Computed values

| compound | space group | system | theory | remark | result | observed |
|---|---|---|---|---|---|---|
| Be6Te5S | Cm | - | PBEsol | - | mean distance from S to its 4 nearest neighbours 2.151 Å; mean distance from Te to its 4 nearest neighbours 2.425 Å | - |
| rutile vanadium dioxide | - | (001)-oriented surface, t_film = 7.1 Å | PBEsol | - | work function 4.9 eV | VO2 (P21/c): work function = 4.81 eV |
| Ge₃SiC | Cm | - | PBE | - | density of states within about 0.4 eV of the Fermi level 0.071 states/eV per atom | - |
| Al₂InGa₃Sb₆ | P31m | (101̄0)-oriented surface, t_film = 6.6 Å | r2SCAN | - | electron affinity 4.4 eV | - |
| Ba₂SrZr₂SnO₉ | P3m1 | - | rigid-ion Morse (force field) | - | volume 14 Å³/atom | - |
| CdZn₄Te₅ | R3m | - | bond-order (force field) | - | volume 29 Å³/atom | - |
| ZnGeN₂ (zinc germanium nitride) | R3m | (112̄0)-oriented surface, t_film = 4.8 Å | PBE | - | surface energy 1.2 J/m2 | - |
| ZrSn₃Se₈ | P3̄m1 | substitutional I impurity at the Se site (next to 3 Sn), 1/24 substitution | optB88-vdW | - | substitution energy -0.6 eV | - |
| rutile germania | P4₂/mnm | (001)-oriented surface, t_film = 7.2 Å | PBEsol | - | electron affinity 6.5 eV | - |
| CuPt-ordered InGaAs₂ | R3m | neutral Ga-on-As antisite (next to 1 Ga and 3 In), supercell of 28 atoms | PBE | - | calculated gap between filled and empty levels 0.000 eV | - |
| PtS2 | P-3m1 | sheet, 2 layers | rev-vdW-DF2 | - | electron affinity 4.9 eV | - |
| Ge2BiSb3Te8 | Pm | sheet, 1 layer | rev-vdW-DF2 | - | hole mass (harmonic mean over directions) 0.416 m_e | - |
| In | Im-3m | - | revPBE | - | density of states within about 0.2 eV of the Fermi level 0.476 states/eV per atom; mean Fermi velocity 14.55 10⁵ m/s | - |
| Ni₂AlSb | Pmm2 | - | PBE | - | lowest optical phonon at the zone centre (negative if imaginary) 103.2 cm⁻¹ | - |
| MgZnSiGeO₆ | R3 | substitutional Sb impurity at the Mg site, 1/4 substitution | PBE | - | lattice constant a 4.973 Å; lattice constant c 14.40 Å; mean distance from the doped site to its 6 nearest neighbours 2.303 Å; change in volume per atom 6.237 % | - |
| BeZn2S2Se | Imm2 | (010) surface, 16.7 Å film | r2SCAN | - | calculated smallest direct gap 3.183 eV | - |
| LiSn₂As₂ | R3̄m | (112̄0)-oriented surface, t_film = 4.0 Å | r2SCAN | doubtful: it includes the strain energy of another functional's geometry | surface energy 0.6 J/m2 | - |
| Mg₂Cd₂SeS₃ | Cm | - | PBE+D3(BJ) | doubtful: it includes the strain energy of another functional's geometry | energy of mixing from MgCdS2 and MgCdSe2 in the P3m1 structure 8.935 meV/atom | - |
| Cu₂PtWO₆ | R3̄ | neutral W vacancy, supercell of 40 atoms | vdW-DF-cx | doubtful: the moment doesn't fit the electron count, so bands are partly filled on this k-mesh | calculated gap between filled and empty levels 0.000 eV | - |
| cubic Laves phase Au₂Na | - | - | r2SCAN | - | lattice constant a 7.851 Å | a = 7.81 Å (Cu2Mg type (C15)) |
| Co₂SiGe | P4/mmm | - | PET-OMat-S (machine-learned potential) | - | volume 12 Å³/atom | - |
| AgTa₂Sb₃ | P4̄m2 | substitutional Hg impurity at the Ag site, 1/4 substitution | PBE | - | density of states within about 0.4 eV of the Fermi level 0.450 states/eV per atom | - |
| Ga₂TeSe | P6₃mc | ultrathin sheet, 2-layer-thick film | LDA | - | hole mass (harmonic mean over directions) 0.195 m_e | - |
| YGa₃N₄ | P3m1 | substitutional Ge impurity at the N site (site 1 of 4), Ge doping level: 25% | LDA | - | calculated gap between filled and empty levels 0.000 eV | - |